DFT results

Calculations on Zn₃SSe₂ [P3m1, No. 156] (+0.5% uniaxial strain along [1-100]) with DFT-PBEsol yield a harmonic mean of the directional hole effective masses of 0.258 mₑ, an E_strained − E_unstrained of 0.106 meV per atom and a tension-positive uniaxial stress of 0.416 GPa.
With DFT-PBEsol, we obtain for InGa2AlO6 [Cm] a harmonic mean of the directional hole effective masses of 2.979 mₑ.
With PBE+D3(BJ), we obtain for WSeS [P6̄m2, No. 187] (-2.25% uniaxial strain along [11-20]) a harmonic mean of the directional hole effective masses of 0.865 mₑ, an E_strained − E_unstrained of 6.958 meV per atom and a tension-positive uniaxial stress of -5.376 GPa.
With DFT (r2SCAN), we obtain for ordered GeS₀.₅Te₀.₅ [Pm, No. 6] a harmonic mean of the directional hole effective masses of 0.538 mₑ.
Calculations on Ta₂O₅ [Cmmm, No. 65] (+3% shear strain between [010] and [100]) with DFT (LDA) yield a harmonic mean of the directional hole effective masses of 1.966 mₑ, an E_strained − E_unstrained of 0.455 meV per atom and a shear stress τ of 0.388 GPa.
With DFT-PBEsol, we obtain for ordered SrHf₀.₅Zr₀.₅O₃ [Pmna, No. 53] (remark: doubtful) a harmonic mean of the directional hole effective masses of 2.198 mₑ.
Calculations on Li₃SbNi₂O₆ [C2/c, No. 15] with DFT-PBEsol (remark: doubtful: the gap is so narrow that the bands may be inverted) yield a harmonic mean of the directional hole effective masses of 8.685 mₑ.
With r2SCAN+rVV10, we obtain for MoCrO6 [Pm] (remark: doubtful) a harmonic mean of the directional hole effective masses of 2.265 mₑ.
Calculations on a two-dimensional (2D) nanosheet of In₅GaTe₂Se₄ with DFT-PBE yield a harmonic mean of the directional hole effective masses of 0.237 mₑ.
Calculations on ordered Ga₀.₂₅In₀.₂₅Al₀.₅N [P4/mmm, No. 123] with AM05 (remark: doubtful) yield a harmonic mean of the directional hole effective masses of 0.436 mₑ.
With DFT-PBE, we obtain for YAlN₂ [P4/mmm, No. 123] a harmonic mean of the directional hole effective masses of 0.235 mₑ.
With DFT-PBEsol, we obtain for spinel MgSc₂Se₄ [Fd3̄m, No. 227] a harmonic mean of the directional hole effective masses of 0.404 mₑ.